First-principles data

| Formula | System | Theory | Remark | Result |
|---|---|---|---|---|
| rearranged form of amorphous Al2O3 with F, then modified (O replaced by 2 F: 1.8 per nm²) | recoil ejection of AlF from the surface, kick along the outward normal to the group AlF as a whole, which has 1 Al-O and 3 Al-F bonds to the surface and whose Al lies 1.46 Å below the highest atom, 1.11 nm² cell at 0 K, one trajectory after a recoil of 13.15 eV, the departing fragment being the kicked atoms with any ligands that hung on them, less any that have broken away | r²SCAN molecular dynamics | a learned potential made the glass | total on-site magnetic moment of the departing fragment's atoms at 7.32 fs 0.00 μ_B; total on-site magnetic moment of the departing fragment's atoms at 15.04 fs 0.00 μ_B; total on-site magnetic moment of the departing fragment's atoms at 23.94 fs 0.00 μ_B; total on-site magnetic moment of the departing fragment's atoms at 38.11 fs 0.00 μ_B; total on-site magnetic moment of the departing fragment's atoms at 55.69 fs 0.07 μ_B; total on-site magnetic moment of the departing fragment's atoms at 76.81 fs 0.22 μ_B |
| the gas-phase dissociation MoCl4(thf)2 → MoCl4(thf) + THF | thf: tetrahydrofuran | ωB97M-V//ωB97X-D3(BJ) | not checked against measurements | D_0 0.79 eV |